According to GGA-PBEsol, Y3In2Al2GaN8 [No. 8] (+2.4% uniaxial strain along [100]) has a maximum first-shell Al–neighbour separation r_max of 2.420 angstrom and a mean transverse normal strain of -0.297 %. At the GGA-PBEsol level, AlGaB2N4 [Amm2] (+2% uniaxial strain along [001]) shows a maximum first-shell Al–neighbour separation r_max of 1.863 angstrom and a mean transverse normal strain of -0.552 %. At the GGA-PBEsol level, ordered Ga0.5Al0.25In0.25As0.75Sb0.25 [No. 25] shows a maximum first-shell Al–neighbour separation r_max of 2.491 angstrom. According to GGA-PBE, In4Ga3AlN8 [Pm] (+1% biaxial strain in the (001) plane) has a maximum first-shell Al–neighbour separation r_max of 1.983 angstrom and a (001) out-of-plane strain of -0.801 %.